ωB97X-D3(BJ) predicts that the product complex of the gas-phase ligand exchange MoBr4 + AlH3 → MoHBr3 + AlH2Br (triplet) has a r_Al–Br (bond formed during the reaction) of 2.25 Å and an Al-Br Mayer bond order (bond formed by the reaction) of 1.18.

PBE0-D3(BJ) gives gaseous Al(CH3)Br2 an Al–Br distance, centre to ligand of 2.246 Å, an Al–C distance, centre to ligand of 1.93 Å, a Knizia IAO charge on the central Al atom of 0.94 e and a partial atomic charge of the central Al by Bader partitioning of 2.29 e.

ωB97X-D3(BJ) predicts that the transition state of the gas-phase ligand exchange NbBr5 + AlH3 → NbHBr4 + AlH2Br (singlet path, step 2 of 2) has a r_Al–Br (bond formed during the reaction) of 2.36 Å and an Al-Br Mayer bond order (bond formed by the reaction) of 0.75.

ωB97X-D3(BJ) gives gaseous AlBr⁺ (doublet, cation of: aluminium monobromide) a distance between the aluminum and bromine atoms of 2.171 Å.